compound, space group, method, remark, result, measured
Zn₂SiO₄ (zinc silicate), #121, r2SCAN, -, net moment 0.00 μB/atom, -
Pb on amorphous HfO2, -, r2SCAN, a learned potential made the glass; this method failed a lab check: effective work function on HfO₂, effective work function 4.12 eV, -
CuCrO₂(11̄02)/cubic ZrO₂(110) heterojunction, -, r2SCAN+rVV10 with HSE06 band edges, -, valence offset (film less substrate) 1.98 eV; conduction offset (film less substrate) 0.244 eV, -
Hf₂ReZn, #225, r2SCAN, -, density 14.29 g/cm³; energy above competing phases 53 meV/atom; cohesive energy 5.77 eV/atom; states at Fermi level 0.44 per eV per atom, -
LiF(100)/KF(100) heterojunction, -, r2SCAN+rVV10 with HSE06 band edges, -, valence offset (film less substrate) -0.713 eV; conduction offset (film less substrate) 2.74 eV, -
RbAlF₄(001)/GeAsSe(001) junction, -, r2SCAN+rVV10, -, work of separation 0.129 J/m²; shortest distance across 3.68 Å; interface dipole -0.0535 eV, -
Si/Ge on Si0.59375Ge0.40625(001), -, HSE06 + SOC, -, electron barrier from the first layer into the second 0.647 eV; hole barrier from the first layer into the second -0.836 eV; calculated first layer's gap 0.854 eV; calculated second layer's gap 0.664 eV, "the interface of Ge with Si: valence band offset = 0.17 eV (in size, disordered overlayer deposited at room temperature, same for both growth sequences); the interface of Si with Ge: conduction band offset = 0.26 eV (in size, capacitance-voltage)"
Th₂Zr₂Ir, #139, r2SCAN, -, volume 25.0 Å³/atom, -
Y₃Pa₄C₁₀, #139, r2SCAN, -, volume 15.4 Å³/atom, -
YPt₂(100)/Ni(100) junction, -, r2SCAN+rVV10, -, work of separation 3.63 J/m²; shortest distance across 2.48 Å; contact potential -0.625 eV, -
"Ir(110)/MnIr(110) junction, lattice match 3", -, r2SCAN+rVV10, -, work of separation 5.10 J/m²; shortest distance across 2.28 Å; contact potential 0.228 eV, -
Zn₂₀O₁₉, #6, r2SCAN, -, volume 11.8 Å³/atom, -
AlGaN₂(100) [wurtzite (11-20)] covered by Cr₂AlC(0001), -, r2SCAN+rVV10 with HSE06 band edges, this method failed a lab check: a barrier's change between two metals on one substrate, electron barrier 2.12 eV; hole barrier 2.27 eV, -
Cr, Pm-3n, r2SCAN, -, energy of formation 0.35 eV/atom, -
PbSe(100) covered by NbP(001), -, r2SCAN+rVV10 with HSE06 band edges, this method failed a lab check: a barrier's change between two metals on one substrate, hole barrier 0.179 eV, -
"Au(110)/PbF₂(110) junction, lattice match 4", -, r2SCAN+rVV10, this method failed a lab check: work of separation, work of separation 0.558 J/m², -
WS₂/PtTe₂ bilayer, -, r2SCAN+rVV10 with HSE06 band edges, this method failed a lab check: barrier for holes, hole barrier from the lower sheet into the upper 1.26 eV, -
MgO(100)/Cu₂ZnGeTe₄(001) junction, -, r2SCAN+rVV10, -, work of separation 0.608 J/m²; shortest distance across 1.89 Å; interface dipole -1.64 eV, -
"ZrB₂(0001)/AlN(112̄0) junction, lattice match 4", -, r2SCAN+rVV10, this method failed a lab check: work of separation, work of separation 2.81 J/m², -
ScRh₄Si₂, #62, r2SCAN, -, net moment 0.00 μB/atom, -
Hg₄InGa₇O₁₆, #26, an estimate of the branch point (r2SCAN+rVV10), -, height of the branch point above the valence-band top 2.42 eV, -
InF₃(011̄2) covered by Sb₂Te(0001), -, r2SCAN+rVV10 with HSE06 band edges, this method failed a lab check: a barrier's change between two metals on one substrate, electron barrier 0.752 eV; hole barrier 5.69 eV, -
FePd(001)/hexagonal GaN(112̄0) junction, -, r2SCAN+rVV10, this method failed a lab check: work of separation, work of separation 2.31 J/m², -
SrNbO₃(100)/MgAl₂O₄(110) junction, -, r2SCAN+rVV10, this method failed a lab check: work of separation, work of separation 2.81 J/m², -
CdF₂(110) covered by TiIr₃(110), -, r2SCAN+rVV10 with HSE06 band edges, this method failed a lab check: a barrier's change between two metals on one substrate, electron barrier 1.53 eV; hole barrier 3.69 eV, -
Pd(111)/TiGe₂(111) junction, -, r2SCAN+rVV10, -, work of separation 3.57 J/m²; shortest distance across 2.28 Å; contact potential 0.790 eV, -
"CoAl(110)/NiAl(111) junction, lattice match 3", -, r2SCAN+rVV10, -, work of separation 3.54 J/m²; shortest distance across 2.32 Å; contact potential 0.536 eV, -
ZnSb₂O₆(100)/Ba₂SnO₄(001) junction, -, r2SCAN+rVV10, -, work of separation 0.493 J/m²; shortest distance across 2.72 Å; interface dipole 2.08 eV, -
KCl(100)/Ca₄As₂O(001) junction, -, r2SCAN+rVV10, -, work of separation 0.768 J/m²; shortest distance across 2.82 Å; interface dipole -1.14 eV, -
Cmcm SrSn(010) on Fm-3m KF(100), -, r2SCAN+rVV10 with HSE06 band edges, this method failed a lab check: a barrier's change between two metals on one substrate, electron barrier 0.819 eV; hole barrier 7.58 eV, -
La₂O₂S(0001)/Au₂O₃(010) heterojunction, -, r2SCAN+rVV10 with HSE06 band edges, -, valence offset (film less substrate) 0.318 eV; conduction offset (film less substrate) 1.90 eV, -
a-La₀.₆Zr₀.₄O₁.₇/4H-SiC heterojunction, -, r2SCAN with hybrid band edges, a learned potential made the glass; this method failed a lab check: barrier for electrons, electron barrier 0.331 eV, -